Simulation summary

With a fit to the RPA's screening (on r2SCAN's bands), we obtain for AlLiK2P2 in Ibam, no. 72 a screening parameter μ of 1.17 Å⁻¹.

Calculations on CsClF in I4/mmm, no. 139 with a fit to the RPA's screening (on r2SCAN's bands) yield a screening parameter μ of 1.24 Å⁻¹.

With a fit to the RPA's screening (on r2SCAN's bands), we obtain for GaSe in C2/m a screening parameter μ of 1.19 Å⁻¹.

With a fit to the RPA's screening (on r2SCAN's bands), we obtain for RbGeBrCl2 in Pna21, no. 33 a screening parameter μ of 1.18 Å⁻¹.

With a fit to the RPA's screening (on r2SCAN's bands), we obtain for Al2In2Si3O10 in Fdd2, no. 43 a screening parameter μ of 1.24 Å⁻¹.

Calculations on AgLiI2 in I-42d, no. 122 with a fit to the RPA's screening (on r2SCAN's bands) yield a screening parameter μ of 1.15 Å⁻¹.

With a fit to the RPA's screening (on r2SCAN's bands), we obtain for MgNaP in P4/nmm, no. 129 a screening parameter μ of 1.11 Å⁻¹.

Calculations on BaKCl3 in P3m1, no. 156 with a fit to the RPA's screening (on r2SCAN's bands) yield a screening parameter μ of 1.26 Å⁻¹.

With a fit to the RPA's screening (on r2SCAN's bands), we obtain for LiAgBr2 in I-42d a screening parameter μ of 1.19 Å⁻¹.

Calculations on K3Cl2F5 in P-3m1, no. 164 with a fit to the RPA's screening (on r2SCAN's bands) yield a screening parameter μ of 1.32 Å⁻¹.

With a fit to the RPA's screening (on r2SCAN's bands), we obtain for K2AuScI6 in P4/mmm a screening parameter μ of 1.10 Å⁻¹.

Calculations on tetragonal Na3PS4 with a fit to the RPA's screening (on r2SCAN's bands) yield a screening parameter μ of 1.22 Å⁻¹.

With a fit to the RPA's screening (on r2SCAN's bands), we obtain for GeO2 in I-42d, no. 122 a screening parameter μ of 1.31 Å⁻¹.

With a fit to the RPA's screening (on r2SCAN's bands), we obtain for MgCaGe in P4/nmm, no. 129 a screening parameter μ of 1.16 Å⁻¹.

With a fit to the RPA's screening (on r2SCAN's bands), we obtain for GaZnSiAs3 in Cm, no. 8 a screening parameter μ of 1.21 Å⁻¹.